Calculations on polar o-phase Hf0.5Zr0.5O2 (Pca2_1) doped with Y on 6.25% of cation sites, with 1.56% of the O sites vacant for charge compensation and a further 1.56% vacant uncompensated (stress-free, one quasi-random Hf15Zr15Y2O62 cell, single domain, axis 1 the long one and 3 along the polarization as counted from fluorite) with PBEsol (remark: not checked against measurements) yield an e33 of -1.49 C m⁻², an e31 of -1.21 C m⁻², an e32 of -1.49 C m⁻², an e15 of -0.20 C m⁻² and an e24 of 0.61 C m⁻².

With PBE0-D3(BJ), we obtain for gaseous TaO(OH)3 a total dipole moment of 0.09 D, a HOMO level of -9.38 eV, a computed HOMO/LUMO gap, ΔE_H-L of 8.70 eV, a vibrational zero-point energy of 112.3 kJ/mol, a S°_298 of 349 J/(mol K) and a strongest IR band position (harmonic) of 3950 cm⁻¹.

With r2SCAN+rVV10//rev-vdW-DF2, we obtain for H2O on Si-terminated NbSi2(10-12) (remark: the same calculation in rev-vdW-DF2 missed its lab check) a surface binding energy of the adsorbate, E_b (negative if bound) of -0.55 eV.

Calculations on the gas-phase reaction BiH2I → BiH + HI with ωB97M-V (remark: not checked against measurements; spin-contaminated; the products need a change of spin) yield a ΔH‡_298K for a single step of 130.1 kJ/mol, a ΔG‡ (298 K, 1 bar), one step of 126 kJ/mol, a ΔG‡ (500 K, 1 bar), one step of 124 kJ/mol, a ΔG‡ (700 K, 1 bar), one step of 122 kJ/mol and an entropy change from reactants to transition state at 298 K and 1 bar, one step of 13 J/(mol K).

With r2SCAN+rVV10, we obtain for tetragonal P42/nmc Hf0.5Zr0.5O2 with Sm substituting 6.25% of the cation sites and charge-compensating vacancies on 1.56% of the O sites (stress-free, one quasi-random Hf15Zr15Sm2O63 cell) (remark: the tetragonal cell is distorted, and is tetragonal only on average) an average effective coordination number of Sm of 7.8, an average bond distance of Sm to its bonded neighbors of 2.373 Å, an average effective coordination number of Hf of 6.5, an average bond distance of Hf to its bonded neighbors of 2.125 Å, an average effective coordination number of Zr of 6.8 and an average bond distance of Zr to its bonded neighbors of 2.158 Å.

With B2GP-PLYP-D3(BJ)//ωB97X-D3(BJ), we obtain for the gas-phase dissociative ionization e⁻ + BiMe → Bi⁺ + CH3 + 2 e⁻ (remark: not checked against measurements; an atom's spin-orbit lowering may be too small) a thermodynamic threshold (T = 0 K) of 8.97 eV.

With optB88-vdW//rev-vdW-DF2, we obtain for SiI2N(CH3)2* → SiIN(CH3)2* + I* on the Si-terminated TaSi2(10-12) surface (remark: not checked against measurements; the surface itself rearranges) an energy change of the surface reaction, each species adsorbed on its own of -0.62 eV.

Calculations on an O atom (bonded to 1 Al at 1.81 Å and 2 Zr at 2.12 to 2.14 Å; 0.1 Å into the amorphous Al2O3 from the interface) in a stack of non-crystalline ZrO2 layer over a non-crystalline Al2O3 underlayer with HSE06 ΔSCF (remark: atoms' shifts narrowly missed their lab check; one small model of the interface; includes this model's interface dipole) yield an O 1s binding energy shift relative to the average inside the amorphous ZrO2 of 0.18 eV.